First-principles data

Li2SrGeS4 [I-42m] by DFT-r2SCAN => theoretical band gap Eg 2.56 eV [experiment: band gap 3.75 eV (tetragonal)]
Na₂HgCl₄ (sodium tetrachloromercurate) [Cmmm] by TASK => theoretical band gap Eg 3.82 eV
SiGe [P3m1], at 3 GPa by DFT-HSE06 => theoretical band gap Eg 0.98 eV [experiment: Si0.5Ge0.5 (alloy, amorphous): optical gap 1.43 eV (film, hydrogenated a-Si,Ge:H, about 50 at.% Ge, magnetron sputtered, Tauc plot)]
WMo₂S₂Se₄ [Cm], +1.2% axial strain in the [010] direction by mBJ => theoretical band gap Eg 1.06 eV
K2NiF4-type rubidium tetrafluorozincate by DFT-HSE06 => theoretical band gap Eg 6.73 eV
Cs2Bi2O5 [P1], -2.25% uniaxial strain along [100], other dimensions held by DFT-HSE06 => theoretical band gap Eg 2.86 eV
In₂BiSbS₆ [Pmn2₁], under biaxial strain of -0.75% in the (100) plane by evGW@r2SCAN => theoretical band gap Eg 2.51 eV
Rb₂NaInI₄ [P2/m] by HSEsol => theoretical band gap Eg 3.30 eV
Bi₂GeS [I4̄2d] by SG4 (remark: doubtful: it relaxed to a cell whose proportions differ from the given one's by over 8%) => theoretical band gap Eg 0.00 eV
Ca₃PdAl₃Ge₂ [P6̄2m] by r2SCAN+SOC => theoretical band gap Eg 0.00 eV
MgZrIrCo [F4̄3m] by TPSS => theoretical band gap Eg 0.00 eV
YAgOTe [R3̄m] by DFT-r2SCAN => theoretical band gap Eg 0.47 eV